Within r2SCAN on HSE06 geometries, the hydrogen–vacancy complex (H<sub>i</sub>–V<sub>As</sub>) in GaAs (gallium monoarsenide) (charge -1, spin 1/2, about C1 symmetry, nucleus: As with 4 Ga at 2.44 to 2.49 Å, 2.49 Å from the atom with the most spin) (remark: this charge is never the stable one; the isotropic part lacks core polarization; in a test radical the isotropic part was over 25% off the all-electron value) is found to have a ⁷⁵As isotropic hfcc of 168 MHz and a ⁷⁵As anisotropic HFCC (A∥ − A<sub>iso</sub>)/2 of 24.1 MHz. Within DD-PBE0 on HSE06 geometries, the oxygen–arsenic complex (O<sub>i</sub>–As<sub>Si</sub>) in α-quartz silicon(IV) oxide (space group No. 154) (charge 0, spin 1/2, about C1 symmetry, nucleus: As with 5 O at 1.71 to 1.78 Å, part of the defect, 1.72 Å from the atom with the most spin) (remark: the isotropic part lacks core polarization) is found to have a ⁷⁵As isotropic hfcc of -159 MHz and a ⁷⁵As anisotropic HFCC (A∥ − A<sub>iso</sub>)/2 of -3.72 MHz.